Task: estimate the HSE06 result for NaRbTe [F-43m].
Answer: density 3.025 g/cm³, mean distance to the nearest neighbour 3.479 Å, lattice constant a 8.033 Å and mean distance from the Na site to its 4 nearest neighbours 3.479 Å

Q: What does r2SCAN+rVV10 give for Cd2MnI5Cl [Cm]?
A: The density is 5.189 g/cm³, the mean distance to the nearest neighbour is 2.792 Å, the lattice constant a is 7.135 Å, the lattice constant b is 12.48 Å, the lattice constant c is 6.825 Å and the β of the conventional cell is 90.61 °.